Task: estimate the r²SCAN result for the point defect N_i in rutile germanium dioxide (space group P42/mnm).
Answer: nitrogen Bader net charge at a total defect charge of +3 0.38 e